Calculations on the gas-phase dissociation BH3(py) → BH3 + pyridine (py: pyridine) with CCSD(T)//ωB97X-D3(BJ) (remark: not checked against measurements) yield a bond dissociation energy at 0 K of 1.36 eV.
With RPBE//rev-vdW-DF2, we obtain for AlH(N(CH3)2)2 on a NiAl(110) surface with Al and Ni atoms in its terminating layer (remark: the same calculation in rev-vdW-DF2 missed its lab check on binding energies) a free energy of adsorption with harmonic vibrational contributions at 200 °C and 10 Pa of 0.38 eV, a free energy of adsorption with harmonic vibrational contributions at 300 °C and 10 Pa of 0.69 eV and a free energy of adsorption with harmonic vibrational contributions at 400 °C and 10 Pa of 1.00 eV.
With DFT (r2SCAN), we obtain for wurtzite Al0.75Sc0.25N with 8.33% Ga on the cation sublattice ((0001) film at -3% biaxial strain, one quasi-random Al32Sc12Ga4N48 cell, uniform polarization reversal through the layered hexagonal structure) (remark: not checked against measurements) a transition-state energy for polarization switching, relative to the initial polar state of 555.7 meV per formula unit and an energy of the switched state referenced to the as-built state, dopants staying on the same sites of 5.6 meV per formula unit.
With RPBE//rev-vdW-DF2, we obtain for the H-transfer step from adsorbed H2O2 to the Ir(111) surface, H2O2* → OOH* + H* (remark: not checked against measurements) a ΔE_r (each adsorbed species calculated separately) of 0.01 eV.
With optB86b-vdW, we obtain for 3L WSe2 (AbA BaB AbA) (sites lettered from the bottom, anions in capitals) (remark: not checked against measurements) a mean on-site electrostatic potential of layer 2 with respect to that of layer 1 (layers labeled from the bottom) of 8.8 mV and a mean on-site electrostatic potential of layer 3 with respect to that of layer 2 (layers labeled from the bottom) of -8.8 mV.
Calculations on the C–H complex (C(O)–H(i)) in baddeleyite-type hafnium oxide (charge +1, on the O site with 3 Hf at 2.04 to 2.14 Å, atom: O with 1 C at 1.53 Å and 3 Hf at 2.15 to 2.21 Å, 1.5 Å from the defect) with r2SCAN ΔSCF (remark: such values missed their lab check) yield a ΔE_B(O 1s) relative to the same site in the perfect lattice of 1.85 eV, a ΔE_B(O 1s) relative to the perfect-crystal O site average of 1.60 eV, an O 1s BE shift due to initial-state effects, relative to the same lattice site in the pristine bulk of 1.84 eV and a final-state term of the O 1s CLS (referenced to the equivalent site in the defect-free bulk) of 0.01 eV.
With HSE06 on r2SCAN geometries, we obtain for an interstitial Cu atom in borosilicate glass with a B:Si ratio of 4:15 (mean over cells' lowest sites) (remark: not checked against measurements; the glass is a bond-switching model) a (2+/+) defect level above the top of the valence band of 0.76 eV, a (+/0) defect level above the top of the valence band of 5.59 eV and an acceptor ionization energy (0/-) of 5.67 eV.
Calculations on a Cl atom (bonded to 3 Mo of the surface; one of 2 alike) of reacted SiCl2 (split into Si (on Mo) and 2 × Cl (on Mo)) on bare Mo(110) surface (coverage 0.89 per nm²) with r2SCAN on r2SCAN+rVV10 geometries (remark: other products may be lower) yield a Bader atomic charge q(Cl) in the electronic ground state of -0.63 e, a Cl Bader charge (core-hole state, incl. hole charge) of -0.11 e and an adsorbate Bader electron gain in the core-hole state (overstates charge transfer) of 0.53.
With r2SCAN ΔSCF on r2SCAN+rVV10 geometries, we obtain for a surface O atom (bonded to 2 Al, and to Si of the adsorbate; accepting an H bond from O; 0.1 Å above the adsorbate-free surface's top heavy atom) beside the adsorbed product of the step O-H* + Si(OEt)4 → O-Si(OEt)3* + EtOH on hydroxylated α-Al2O3(0001), with 15.3 bridging OH per nm² (coverage 0.73 per nm²) (remark: its lab check passed, but had no case like this; the product may have lower forms) an O 1s binding energy (referenced to the vacuum level of the adsorbate-free surface, calibrated to one measured line) of 535.43 eV, an O 1s relative binding energy (substrate line set to zero) of 1.19 eV, an O 1s BE shift from the substrate line (initial-state part only) of 0.84 eV and a final-state component of the O 1s CLS (referenced to the substrate line) of 0.35 eV.
With B2GP-PLYP-D3(BJ)//ωB97X-D3(BJ), we obtain for the gas-phase ion-pair formation e⁻ + Ti(MeCp)I3 → TiI3⁻ + MeCp⁺ + e⁻ (remark: not checked against measurements; the double hybrid and the other functionals disagree; a ground state's spin is unsure) a thermodynamic energy threshold E_thr at 0 K of 9.41 eV.
With r2SCAN-D4//ωB97X-D3(BJ), we obtain for the EI fragmentation LuO + e⁻ → O⁺ + Lu + 2e⁻ in the gas phase (remark: not checked against measurements; includes a large, rough spin-orbit shift; an atom's spin-orbit lowering may be too small) a thermodynamic energy threshold E_thr at 0 K of 20.80 eV.
With r2SCAN + Boltzmann transport, we obtain for titanium silicon carbide MAX phase (remark: this method missed its lab check) a ρ_ph along the a axis at 295 K of 17.5 μΩ-cm, a ρ_ph along the c axis at 295 K of 23.1 μΩ-cm and an orientationally averaged phonon-limited resistivity at 295 K of 19.0 μΩ-cm.
With DFT (r2SCAN), we obtain for a Zn atom (bonded to 3 O and 1 H; to 4 O without the defect; 2.20 Å from the defect) at an O vacancy holding two H (charge 0; as two H on metals; the missing O was bonded to 1 In, 1 Ga and 2 Zn; nearest metals Ga at 1.8 Å, Zn at 1.8 Å, Zn at 2.5 Å, In at 2.9 Å and Zn at 3.5 Å) in non-crystalline In–Ga–Zn oxide with [In]:[Ga]:[Zn] = 1:3:6 (remark: not checked against measurements; a learned potential made the glass; includes a lasting rearrangement of the glass; with the core hole its sign may differ) an initial-state Zn 1s core-level binding energy shift relative to the Zn average in the defect-free film of 0.74 eV and a Zn 1s binding energy shift without final-state effects, relative to the same atom in the absence of the defect of 1.11 eV.
Calculations on [1-100]-tilt (11-23) symmetric grain boundary in hexagonal close-packed osmium with DFT (PBEsol) (remark: the same calculation in r2SCAN missed its lab check) yield a grain boundary formation energy of 2.448 J m-2.
With CCSD(T)//ωB97X-D3(BJ), we obtain for the dipolar dissociation (DD) channel e⁻ + Ge(NH2)3 → [NH2]⁻ + [Ge(NH2)2]⁺ + e⁻ (gas phase) (remark: not checked against measurements) a thermodynamic energy threshold E_thr at 0 K of 9.45 eV.
Calculations on CH3NCH2 adsorbed on Al/Rh-terminated RhAl(110) with detailed balance with unit sticking on optB88-vdW//rev-vdW-DF2 (remark: the same calculation in rev-vdW-DF2 missed its lab check on binding energies) yield a log10 k_des (s⁻¹) at 200 °C of 4.7, a log10 k_des (s⁻¹) at 300 °C of 7.0 and a log10 k_des (s⁻¹) at 400 °C of 8.6.
Calculations on amorphous Ni50Zr50 with one Ni atom replaced by Mo (mean over sites) with PBEsol on r2SCAN geometries (remark: not checked against measurements; a learned potential made the glass; only 2 sites gave a value) yield a site-substitution energy against elemental bulk Mo and Ni of 1.41 eV.
With ωB97M-V/C-PCM//B3LYP-D4, we obtain for the aqueous cleavage of the Si-N bond of Si(NH2)3-N(SiH3)2 (a cluster model of silicon nitride) by HF with HCl (3 further explicit waters, etchant at 1 mol/L, its parts already together, associative path) (remark: this method missed its lab check) a ΔG_RC relative to isolated reactants (T = 25 °C) of -35.3 kJ/mol, a G(TS1) − G(separated reactants) for Si–O formation at 25 °C of -21.0 kJ/mol, a ΔG(INT1, adduct) at 25 °C relative to separated reactants of -36.7 kJ/mol, a Gibbs energy ΔG at 25 °C of transition state 2 (2 hydrogen transfers) referenced to infinitely separated reactants of -35.8 kJ/mol, a ΔG of the second intermediate vs. separated reactants (adduct, 25 °C) of -93.0 kJ/mol and a relative Gibbs energy of intermediate 3 (adduct, 25 °C, separated reactants = 0) of -76.4 kJ/mol.
With LAK, we obtain for cubic antiperovskite La3AlN (r2SCAN structure) (remark: without dispersion, so weakly bound layers or chains may lie too far apart) a ballistic conductance per unit area across the (001) plane of 0.285 ×10¹⁵ S/m², a ballistic conductance per unit area across the (110) plane of 0.297 ×10¹⁵ S/m² and a ballistic conductance per unit area across the (111) plane of 0.305 ×10¹⁵ S/m².
With hybrid DFT (HSE06), we obtain for oxygen vacancy near the a-SiO2/a-InGaZnO4 interface (5.6 Å into the amorphous SiO2 from interface 1) (remark: one site in one model; one charge is only metastable; this method missed its lab check) a (+2/+1) charge transition level above the a-InGaZnO4 VBM of 3.46 eV and a (+1/0) charge transition level above the a-InGaZnO4 VBM of 3.64 eV.
With r2SCAN ΔSCF on r2SCAN+rVV10 geometries, we obtain for a surface Si atom (bonded to 4 Ni and Si, and to Cl of the adsorbate; level with the adsorbate-free surface's top heavy atom) beside intact adsorbed BCl3 on clean NiSi(010) (Pnma setting, b the shortest axis) (coverage 0.89 per nm²) (remark: its lab check passed, but had no case like this; the thin slab distorts; the surface is metastable, as it has a lower form; at best metastable, as a reacted form is lower) a Si 2p3/2 core-electron binding energy (CEBE) from E_F on a scale anchored to one measured line of 99.88 eV, a Si 2p3/2 relative binding energy (substrate line set to zero) of 0.31 eV, a Si 2p3/2 BE shift from the substrate line (initial-state part only) of 0.29 eV and a final-state component of the Si 2p3/2 CLS (referenced to the substrate line) of 0.02 eV.
Calculations on an O atom (in C8H10O2Ru; bonded to C; one of 2 alike) of the adsorbed product of the step Ru(dmbd)(CO)3 → Ru(dmbd)(CO)2* + CO* (dmbd = 2,3-dimethylbutadiene) on bare Rh(111) surface (coverage 1.01 per nm²) with PBEsol ΔSCF on r2SCAN+rVV10 geometries (remark: its lab check passed, but had no case like this; the product may have lower forms) yield an O 1s core-electron binding energy (CEBE) from E_F on a scale anchored to one measured line of 530.99 eV.
Calculations on the O–F complex (O(C)–F(i)) in 4H-silicon carbide (in its lowest form at each charge) with DFT (r2SCAN) (remark: not checked against measurements) yield a minimum eigenvalue of the elastic dipole tensor P(q = +1), electron chemical potential at the VBM (positive for a defect that expands the host) of 6.3 eV, a second-largest principal value of the elastic dipole tensor P_ij at q = +1 with the Fermi level at the valence band edge (positive sign for expansion) of 10.0 eV and a largest elastic dipole eigenvalue at charge +1, Fermi energy at the valence-band maximum (positive if the lattice expands) of 25.0 eV.
Calculations on the C–Ge complex (C(N)–Ge(Si)) in β-silicon nitride (charge -1, on the N site with 3 Si at 1.73 to 1.74 Å, atom: Si with 1 C at 1.73 Å and 3 N at 1.75 to 1.76 Å, 1.7 Å from the defect) with r2SCAN ΔSCF (remark: such values missed their lab check; the frozen core may make Si's shifts 10 to 20% too large) yield a ΔE_B(Si 2p) relative to the perfect crystal of -1.53 eV, an initial-state component of the silicon 2p XPS chemical shift, referenced to the defect-free host of -1.40 eV and a core-hole screening component of the silicon 2p XPS chemical shift vs. the defect-free crystal of -0.13 eV.
Calculations on an O atom (neighbours Ga at 1.84 Å (which has 4 O), Ga at 1.95 Å (5 O), In at 2.13 Å (5 O)) in amorphous InGaZnO4 cooled from the melt at 270 K/ps (defect-free, quenched sample 3) with DFT (r2SCAN) (remark: not checked against measurements; a learned potential made the glass) yield an initial-state O 1s core-level binding energy shift relative to the O average in the defect-free film of 0.13 eV.
With r2SCAN+rVV10, we obtain for polar o-ZrO2 with 6.25% of the cations replaced by Ce ((001) film at -2% biaxial strain, one quasi-random Zr30Ce2O64 cell, uniform polarization reversal with the polar and spacer layers swapping roles) a mean anion displacement relative to the cations of 0.587 Å and an effective charge of an anion over its travel of -2.04 e.
Calculations on gaseous RhCp(CNMe) (name: (cyclopentadienyl)(methyl isocyanide)rhodium) with PBE0-D3(BJ)//ωB97X-D3(BJ) (remark: the singlet is spin-contaminated, so the true gap may differ much; a ground state's spin is unsure) yield a ΔE_elec(singlet − triplet) of 0.06 eV.
With LAK ΔSCF on r2SCAN geometries, we obtain for the nearest metal to an H on metal at an O vacancy holding one H (charge +1) in non-crystalline In–Ga–Zn oxide with [In]:[Ga]:[Zn] = 3:1:1 (remark: not checked against measurements; a learned potential made the glass; without the cell's charged background, about 0.2 eV higher per unit of positive charge) a Ga 2p XPS binding-energy shift from the element's average in the defect-free film (mean over 4 Ga-occupied sites) of 0.19 eV, a lowest Ga 2p binding energy shift among 4 Ga sites with respect to the Ga average in the defect-free film of -0.06 eV and an E_b(Ga 2p, highest of 4 Ga sites) − E_b(Ga 2p, defect-free film mean) of 0.46 eV.
Calculations on a Zn atom occupying an Al lattice site in wurtzite aluminum nitride (charge -1, no free-carrier scattering, 1e20 defects/cm³) with HSE06 (partly with r2SCAN force constants) + T-matrix and Boltzmann transport (remark: the same calculation in r2SCAN missed its lab check on dopants that give free carriers; the defect's scattering is probably a little low) yield an in-plane (⊥ c) lattice thermal conductivity at 300 K of 167 W/mK and a c-axis lattice thermal conductivity κ_L at 300 K of 163 W/mK.
With r2SCAN molecular dynamics, we obtain for the recoil ejection of N from the surface of bare cubic TaN(100) (kick along the outward normal to the N atom, which has 5 N-Ta bonds to the surface and is outermost, 0.77 nm² cell at 0 K, one trajectory after a recoil of 7.99 eV) a highest force resisting the escape of N from the surface of 4.73 eV/Å, a displacement of N along the outward surface normal at the maximum restoring force of 1.60 Å, an outgoing angle θ_out measured from the normal as the N gets clear of the surface of 13 °, an in-plane kinetic energy of N on leaving the surface of 0.02 eV, an instantaneous kinetic energy of the substrate atoms as the N breaks clear of 0.24 eV and a max. displacement in the slab as the N gets clear of 0.12 Å.
With detailed balance with unit sticking on rev-vdW-DF2, we obtain for Al(N(CH3)2)2Cp adsorbed on Al-terminated Al3Ta(110) (remark: this method missed its lab check on binding energies) a log10 k_des (s⁻¹) at 200 °C of -10.8, a log10 k_des (s⁻¹) at 300 °C of -5.2 and a log10 k_des (s⁻¹) at 400 °C of -1.4.
With RPBE//rev-vdW-DF2, we obtain for the H-transfer step from adsorbed CNHC to the Ni(111) surface, CNHC* → CNC* + H* an activation energy from the adsorbed reactant of 1.32 eV.